Compound & Space group & Case & Method & Remark & Result \\
\hline
cubic HfN (hafnium nitride) & No. 225 & one H atom captured by the Hf monovacancy, H coordinated by 1 N, vacancy formation energy included, H referenced to H$_2$ gas and removed Hf to elemental Hf & DFT-r2SCAN & not checked against measurements & heat of solution without zero-point correction 2.48 eV; dissolution energy including zero-point vibrational energy 2.62 eV \\
orthorhombic RhSi (rhodium silicide) & No. 62 & isolated [010] nanowire with a diameter of 1.06 nm, made, Rh$_{10}$Si$_{10}$ per period, 20 atoms in total & DFT-r2SCAN & not checked against measurements; partly reconstructed from the ideal cut & per-atom excess energy E$_{exc}$ vs. bulk (0 K) 0.759 eV atom⁻¹; energy relative to bulk, normalised to the nominal surface area (T = 0 K) 2.36 J/m^2 \\